R3m InGaZnO4 with 11.1% of the Ga atoms replaced by Sb (1.4×10²¹ cm⁻³), crystal with separate Ga and Zn layers, periodically repeated neutral dopants, lattice parameters fixed at the undoped r2SCAN values / DFT (r2SCAN) (remark: not checked against measurements) / mean linear lattice strain if the cell were freed: 0.642 % / lattice strain along c if the cell were freed: 0.509 % / lattice strain perpendicular to c if the cell were freed: 0.708 % / linear lattice strain per dopant density: 4.71 Å³ / calculated change in the band gap from the dopants' lattice strain alone: -0.071 eV
C-doped Si (Fd-3m, 2.3×10²⁰ cm⁻³, 0.463 at.% substitutional C), neutral dopants in a periodic supercell, undoped r2SCAN lattice parameters / DFT (r2SCAN) / mean linear lattice strain if the cell were freed: -0.190 % / linear lattice strain per dopant density: -8.29 Å³
Tl-doped Si (Fd-3m, 7.7×10²⁰ cm⁻³, 1.56 at.% substitutional Tl), neutral dopants in a periodic supercell, undoped r2SCAN lattice parameters / DFT (r2SCAN) / mean linear lattice strain if the cell were freed: 0.323 % / linear lattice strain per dopant density: 4.17 Å³
P42/mnm phase of SnO2 in which fluorine substitutes for 1.04% of the oxygen atoms (5.7×10²⁰ dopants per cm³), neutral dopants in a periodic supercell, undoped r2SCAN lattice parameters / DFT (r2SCAN) (remark: not checked against measurements) / mean linear lattice strain if the cell were freed: 0.166 % / lattice strain along c if the cell were freed: 0.218 % / lattice strain perpendicular to c if the cell were freed: 0.140 % / linear lattice strain per dopant density: 2.89 Å³ / calculated change in the band gap from the dopants' lattice strain alone: -0.060 eV
Tl-doped SiGe (F-43m, 7.3×10²⁰ cm⁻³, 3.12% of Ge sites substituted), ordered alloy, neutral dopants in a periodic supercell, undoped r2SCAN lattice parameters / DFT (r2SCAN) (remark: not checked against measurements) / mean linear lattice strain if the cell were freed: 0.282 % / linear lattice strain per dopant density: 3.85 Å³ / calculated change in the band gap from the dopants' lattice strain alone: 0.013 eV
bulk SnO2 (P42/mnm) in which P substitutes for 4.17 mol% of the Sn (dopant density 1.1×10²¹ cm⁻³), neutral dopants in a periodic supercell, undoped r2SCAN lattice parameters / DFT (r2SCAN) (remark: not checked against measurements) / mean linear lattice strain if the cell were freed: -0.319 % / lattice strain along c if the cell were freed: -0.432 % / lattice strain perpendicular to c if the cell were freed: -0.262 % / linear lattice strain per dopant density: -2.77 Å³ / calculated change in the band gap from the dopants' lattice strain alone: 0.116 eV
InGaZnO4 (space group R3m) with 6.25% Zr substitution on the Ga sublattice (7.7×10²⁰ cm⁻³), crystal with separate Ga and Zn layers, periodically repeated neutral dopants, lattice parameters fixed at the undoped r2SCAN values / DFT (r2SCAN) (remark: not checked against measurements) / mean linear lattice strain if the cell were freed: 0.354 % / lattice strain along c if the cell were freed: 0.345 % / lattice strain perpendicular to c if the cell were freed: 0.358 % / linear lattice strain per dopant density: 4.61 Å³ / calculated change in the band gap from the dopants' lattice strain alone: -0.041 eV
SnO2 (P42/mnm) with Zr on 3.12% of the Sn sites (8.6×10²⁰ cm⁻³), periodic array of neutral dopants, at the undoped r2SCAN lattice / DFT (r2SCAN) (remark: not checked against measurements) / mean linear lattice strain if the cell were freed: 0.074 % / lattice strain along c if the cell were freed: 0.067 % / lattice strain perpendicular to c if the cell were freed: 0.078 % / linear lattice strain per dopant density: 0.86 Å³ / calculated change in the band gap from the dopants' lattice strain alone: -0.026 eV
heavily tin-doped 3C-SiC (F-43m, doping concentration 3.0×10²¹ cm⁻³, 6.25% C-site substitution), neutral dopants in a periodic supercell, undoped r2SCAN lattice parameters / DFT (r2SCAN) (remark: not checked against measurements) / mean linear lattice strain if the cell were freed: 2.437 % / linear lattice strain per dopant density: 8.06 Å³ / calculated change in the band gap from the dopants' lattice strain alone: 0.047 eV
O-doped GaAs (F-43m, 8.1×10²⁰ cm⁻³, 3.7% of As sites substituted), neutral dopants in a periodic supercell, undoped r2SCAN lattice parameters / DFT (r2SCAN) / mean linear lattice strain if the cell were freed: -0.531 % / linear lattice strain per dopant density: -6.52 Å³
InGaZnO4 (space group R3m) with 6.25% Ta substitution on the In sublattice (7.7×10²⁰ cm⁻³), crystal with separate Ga and Zn layers, periodically repeated neutral dopants, lattice parameters fixed at the undoped r2SCAN values / DFT (r2SCAN) (remark: not checked against measurements) / mean linear lattice strain if the cell were freed: 0.190 % / lattice strain along c if the cell were freed: 0.315 % / lattice strain perpendicular to c if the cell were freed: 0.128 % / linear lattice strain per dopant density: 2.48 Å³ / calculated change in the band gap from the dopants' lattice strain alone: -0.025 eV
R3m InGaZnO4 with 25% of the In atoms replaced by La (3.1×10²¹ cm⁻³), crystal with separate Ga and Zn layers, periodically repeated neutral dopants, lattice parameters fixed at the undoped r2SCAN values / DFT (r2SCAN) (remark: not checked against measurements) / mean linear lattice strain if the cell were freed: 1.116 % / lattice strain along c if the cell were freed: -0.524 % / lattice strain perpendicular to c if the cell were freed: 1.937 % / linear lattice strain per dopant density: 3.64 Å³ / calculated change in the band gap from the dopants' lattice strain alone: -0.088 eV
2H-MoSe2 (space group P63/mmc) with As replacing 2.08% of the Se atoms (6.7×10²⁰ cm⁻³), layered bulk, ordered array of neutral dopants, undoped r2SCAN+rVV10 cell / r2SCAN+rVV10 (remark: not checked against measurements; rough, as the carriers share unlike valleys) / mean linear lattice strain if the cell were freed: -0.156 % / lattice strain along c if the cell were freed: -0.812 % / lattice strain perpendicular to c if the cell were freed: 0.171 % / linear lattice strain per dopant density: -2.33 Å³ / calculated change in the band gap from the dopants' lattice strain alone: -0.043 eV
SiGe (F-43m) with Al on 0.926% of the Ge sites (2.2×10²⁰ cm⁻³), ordered alloy, periodic array of neutral dopants, at the undoped r2SCAN lattice / DFT (r2SCAN) (remark: not checked against measurements) / mean linear lattice strain if the cell were freed: 0.025 % / linear lattice strain per dopant density: 1.15 Å³ / calculated change in the band gap from the dopants' lattice strain alone: 0.001 eV
C2/m β-Ga2O3 with 8.33% W-for-Ga substitution (3.2×10²¹ dopants per cm³), periodic array of neutral dopants, site beside 6 O, at the undoped r2SCAN lattice, site symmetry m / DFT (r2SCAN) (remark: not checked against measurements) / mean linear lattice strain if the cell were freed: 0.860 % / lattice strain along a if the cell were freed: 0.823 % / lattice strain along b if the cell were freed: 1.240 % / lattice strain normal to a and b if the cell were freed: 0.516 % / linear lattice strain per dopant density: 2.71 Å³ / calculated change in the band gap from the dopants' lattice strain alone: -0.199 eV
heavily W-doped In2O3 (Ia-3) with 3.12% substitution on the In sublattice (9.5×10²⁰ cm⁻³), periodic array of neutral dopants, site beside 6 O, at the undoped r2SCAN lattice, site symmetry 2 / DFT (r2SCAN) (remark: not checked against measurements; another form is close in energy, and other methods may prefer it) / mean linear lattice strain if the cell were freed: 0.074 % / linear lattice strain per dopant density: 0.78 Å³ / calculated change in the band gap from the dopants' lattice strain alone: -0.013 eV
InP (F-43m) with Si on 6.25% of the P sites (1.2×10²¹ cm⁻³), periodic array of neutral dopants, at the undoped r2SCAN+rVV10 lattice / DFT (r2SCAN) (remark: not checked against measurements) / mean linear lattice strain if the cell were freed: 0.148 % / linear lattice strain per dopant density: 1.20 Å³ / calculated change in the band gap from the dopants' lattice strain alone: -0.026 eV
2H-MoSe2 (P63/mmc) with Nb on 12.5% of the Mo sites (2.0×10²¹ cm⁻³), bulk layered crystal, periodic array of neutral dopants, at the undoped r2SCAN+rVV10 lattice / r2SCAN+rVV10 (remark: not checked against measurements; rough, as the carriers share unlike valleys) / mean linear lattice strain if the cell were freed: 0.130 % / lattice strain along c if the cell were freed: -1.082 % / lattice strain perpendicular to c if the cell were freed: 0.736 % / linear lattice strain per dopant density: 0.64 Å³ / calculated change in the band gap from the dopants' lattice strain alone: -0.066 eV
GaN (space group P6_3mc) doped with 6.1×10²⁰ cm⁻³ of Se replacing 1.39% of the N atoms, neutral dopants in a periodic supercell, undoped r2SCAN lattice parameters / DFT (r2SCAN) (remark: not checked against measurements) / mean linear lattice strain if the cell were freed: 0.433 % / lattice strain along c if the cell were freed: 0.513 % / lattice strain perpendicular to c if the cell were freed: 0.393 % / linear lattice strain per dopant density: 7.10 Å³ / calculated change in the band gap from the dopants' lattice strain alone: -0.091 eV
Si3Ge in the P-4m2 structure with 2.08% substitution of Si by Sb (7.5×10²⁰ cm⁻³), ordered alloy, periodic array of neutral dopants, site beside 2 Si and 2 Ge, at the undoped r2SCAN lattice, site symmetry mm2 / DFT (r2SCAN) (remark: not checked against measurements; another form is close in energy, and other methods may prefer it; rough, as the carriers share unlike valleys) / mean linear lattice strain if the cell were freed: 0.255 % / lattice strain along c if the cell were freed: 0.327 % / lattice strain perpendicular to c if the cell were freed: 0.219 % / linear lattice strain per dopant density: 3.38 Å³ / calculated change in the band gap from the dopants' lattice strain alone: 0.012 eV
B-doped GaAs (F-43m, 6.25% of Ga sites substituted, 1.4×10²¹ cm⁻³), neutral dopants in a periodic supercell, undoped r2SCAN lattice parameters / DFT (r2SCAN) / mean linear lattice strain if the cell were freed: -0.962 % / linear lattice strain per dopant density: -7.01 Å³
Zn-doped InAs (F-43m, 2.8×10²⁰ cm⁻³, 1.56% of In sites substituted), neutral dopant superlattice, r2SCAN+rVV10 cell parameters of the undoped host / DFT (r2SCAN) (remark: not checked against measurements) / mean linear lattice strain if the cell were freed: -0.129 % / linear lattice strain per dopant density: -4.64 Å³ / calculated change in the band gap from the dopants' lattice strain alone: 0.021 eV
SnO2 (P42/mnm) with Nb on 3.12% of the Sn sites (8.6×10²⁰ cm⁻³), periodic array of neutral dopants, at the undoped r2SCAN lattice / DFT (r2SCAN) (remark: not checked against measurements) / mean linear lattice strain if the cell were freed: 0.070 % / lattice strain along c if the cell were freed: 0.129 % / lattice strain perpendicular to c if the cell were freed: 0.041 % / linear lattice strain per dopant density: 0.82 Å³ / calculated change in the band gap from the dopants' lattice strain alone: -0.027 eV
R3m InGaZnO4 with 11.1% of the In atoms replaced by Ge (1.4×10²¹ cm⁻³), crystal with separate Ga and Zn layers, periodically repeated neutral dopants, lattice parameters fixed at the undoped r2SCAN values / DFT (r2SCAN) (remark: not checked against measurements) / mean linear lattice strain if the cell were freed: -0.217 % / lattice strain along c if the cell were freed: 0.187 % / lattice strain perpendicular to c if the cell were freed: -0.419 % / linear lattice strain per dopant density: -1.59 Å³ / calculated change in the band gap from the dopants' lattice strain alone: 0.015 eV
InGaZnO4 (space group R3m) with 6.25% Mg substitution on the Zn sublattice (7.7×10²⁰ cm⁻³), crystal with separate Ga and Zn layers, periodically repeated neutral dopants, lattice parameters fixed at the undoped r2SCAN values / DFT (r2SCAN) (remark: not checked against measurements) / mean linear lattice strain if the cell were freed: -0.013 % / lattice strain along c if the cell were freed: -0.123 % / lattice strain perpendicular to c if the cell were freed: 0.041 % / linear lattice strain per dopant density: -0.17 Å³ / calculated change in the band gap from the dopants' lattice strain alone: 0.004 eV
2H-MoS2 (P63/mmc) with V on 12.5% of the Mo sites (2.3×10²¹ cm⁻³), bulk layered crystal, periodic array of neutral dopants, at the undoped r2SCAN+rVV10 lattice / r2SCAN+rVV10 (remark: not checked against measurements) / mean linear lattice strain if the cell were freed: -0.366 % / lattice strain along c if the cell were freed: -1.475 % / lattice strain perpendicular to c if the cell were freed: 0.188 % / linear lattice strain per dopant density: -1.59 Å³ / calculated change in the band gap from the dopants' lattice strain alone: -0.083 eV
2H-MoTe2 (space group P63/mmc) doped with 1.6×10²¹ cm⁻³ tantalum occupying 12.5% of the molybdenum sites, layered bulk, ordered array of neutral dopants, undoped r2SCAN+rVV10 cell / r2SCAN+rVV10 (remark: not checked against measurements; rough, as the carriers share unlike valleys) / mean linear lattice strain if the cell were freed: 0.103 % / lattice strain along c if the cell were freed: -1.029 % / lattice strain perpendicular to c if the cell were freed: 0.669 % / linear lattice strain per dopant density: 0.64 Å³ / calculated change in the band gap from the dopants' lattice strain alone: -0.071 eV
heavily boron-doped 3C-SiC (F-43m) with 0.926% silicon-site substitution (4.5×10²⁰ cm⁻³), neutral dopants in a periodic supercell, undoped r2SCAN lattice parameters / DFT (r2SCAN) (remark: not checked against measurements) / mean linear lattice strain if the cell were freed: -0.093 % / linear lattice strain per dopant density: -2.08 Å³ / calculated change in the band gap from the dopants' lattice strain alone: -0.002 eV
hexagonal ZnO (P63mc) with S substituting for 2.78% of the O atoms (1.2×10²¹ cm⁻³), neutral dopants in a periodic supercell, undoped r2SCAN lattice parameters / DFT (r2SCAN) (remark: not checked against measurements) / mean linear lattice strain if the cell were freed: 0.467 % / lattice strain along c if the cell were freed: 0.507 % / lattice strain perpendicular to c if the cell were freed: 0.446 % / linear lattice strain per dopant density: 3.97 Å³ / calculated change in the band gap from the dopants' lattice strain alone: -0.022 eV
2H-WS2 (space group P63/mmc) with As replacing 1% of the S atoms (3.7×10²⁰ cm⁻³), layered bulk, ordered array of neutral dopants, undoped r2SCAN+rVV10 cell / r2SCAN+rVV10 (remark: not checked against measurements) / mean linear lattice strain if the cell were freed: -0.049 % / lattice strain along c if the cell were freed: -0.380 % / lattice strain perpendicular to c if the cell were freed: 0.116 % / linear lattice strain per dopant density: -1.34 Å³ / calculated change in the band gap from the dopants' lattice strain alone: -0.021 eV
InGaZnO4 (R3m) with Be on 6.25% of the Zn sites (7.7×10²⁰ cm⁻³), crystal with Ga and Zn in separate layers, periodic array of neutral dopants, at the undoped r2SCAN lattice / DFT (r2SCAN) (remark: not checked against measurements) / mean linear lattice strain if the cell were freed: -0.266 % / lattice strain along c if the cell were freed: -0.466 % / lattice strain perpendicular to c if the cell were freed: -0.166 % / linear lattice strain per dopant density: -3.47 Å³ / calculated change in the band gap from the dopants' lattice strain alone: 0.036 eV
c-Si (Fd-3m) containing 1.5×10²¹ Te atoms per cm³ on lattice sites (3.12 at.%), neutral dopants in a periodic supercell, undoped r2SCAN lattice parameters / DFT (r2SCAN) / mean linear lattice strain if the cell were freed: 0.521 % / linear lattice strain per dopant density: 3.36 Å³